2H-WS₂, pair made of substitutional Nb on the W site and a S-site vacancy (NbW–VS), 2H polytype, at the measured lattice, charge -1, atom: Nb with 5 S at 2.42 to 2.44 Å and 2 W at 3.05 Å, part of the defect
functional: HSE06 ΔSCF on r2SCAN geometries
remark: such values missed their lab check, which had only other elements
ΔE_B(Nb 3d) relative to Nb_W (q = -1): 0.07 eV